First-principles data

1. GeSi$_4$C$_5$ (space group #119), +1.6% biaxial strain parallel to (001): GGA-PBE (001) out-of-plane strain -1.096 %
2. MgLa$_2$Ni$_2$ intermetallic (space group #127), -1% biaxial strain parallel to (001): GGA-PBEsol (001) out-of-plane strain 1.127 %
3. t-ZrO$_2$, -1.2% biaxial strain parallel to (001): GGA-PBEsol (001) out-of-plane strain 0.550 %
4. BaCdPF (space group #129), +3% biaxial strain parallel to (001): LDA (001) out-of-plane strain -3.540 %
5. HfGeTi$_2$O$_8$ (space group #25), -3% biaxial strain parallel to (001): r2SCAN+rVV10 (001) out-of-plane strain 6.066 %
6. layered perovskite Li$_2$SrTa$_2$O$_7$ (space group #139), +1.2% biaxial strain parallel to (001): GGA-PBE (001) out-of-plane strain -1.411 %
7. calcium indium silicide CaIn$_2$Si$_2$ (space group #99), +2% biaxial strain parallel to (001): r²SCAN (001) out-of-plane strain -1.218 %
8. niobium phosphide NbP (space group #109), +2.25% biaxial strain parallel to (001): GGA-PBEsol (001) out-of-plane strain -1.955 %
9. tetragonal MoB, -1.6% biaxial strain parallel to (001): LDA (001) out-of-plane strain 1.150 %
10. MnCo$_3$ intermetallic (space group #123), +2% biaxial strain parallel to (001): GGA-PBEsol (001) out-of-plane strain -2.427 %
11. Sc3GaAlN5 (space group I4mm), -0.75% biaxial strain in the (001) plane: r²SCAN (001) out-of-plane strain 0.545 %
12. La4Ni3O10 (space group I4/mmm), -1.6% biaxial strain in the (001) plane: GGA-PBEsol (001) out-of-plane strain 1.436 %
13. Ta5NbSb2 (space group P-4m2), +2% biaxial strain in the (001) plane: r²SCAN (001) out-of-plane strain -1.063 %
14. Rb$_2$ClBr (space group #123), +3% biaxial strain parallel to (001): GGA-PBE (001) out-of-plane strain -0.617 %
15. lithium indium oxide LiInO$_2$ (space group #129), -1.5% biaxial strain parallel to (001): PBE+D3(BJ) (001) out-of-plane strain 1.010 %
16. ε-Ti$_2$N, +1% biaxial strain parallel to (001): GGA-PBE (001) out-of-plane strain -0.458 %